DFT results

Crystal, Functional, Remark, Result
Hf2S(0001) (P63/mmc) on top of Ge(111) (Fd-3m), r2SCAN+rVV10 with HSE06 band edges, this method failed a lab check: a barrier's change between two metals on one substrate, n-SBH 0.56 eV; p-SBH 0.11 eV
CdSiAs2(110) (I-42d) covered by AlGaAs2(100) (P-4m2) [zincblende (110)], r2SCAN+rVV10 with dielectric-dependent hybrid r2SCAN band edges, not checked against measurements, valence band offset Ev(AlGaAs2) − Ev(CdSiAs2) -0.10 eV; conduction band offset Ec(AlGaAs2) − Ec(CdSiAs2) 0.21 eV